Simulation summary

compound & space group & system & theory & remark & result & lab value \\
\hline
Cu3SbTe4 & C2/m, No. 12 & - & HSE06 & - & average DOS within approximately ±0.2 eV of the Fermi level 0.327 states/eV per atom & - \\
ilmenite-type zinc metasilicate & R-3, No. 148 & +2.4% uniaxial strain along [0001] & SOGGA & doubtful & harmonic mean of the directional hole effective masses 1.800 m_0 & - \\
MnCr2ZrO8 & Cm, No. 8 & - & r2SCAN & - & highest spin moment of any atom 2.524 μ_B & - \\
zinc telluride & R-3m, No. 166 & - & rev-vdW-DF2 & - & compression modulus 25 GPa & ZnTe (F-43m): bulk modulus = 50.9 GPa \\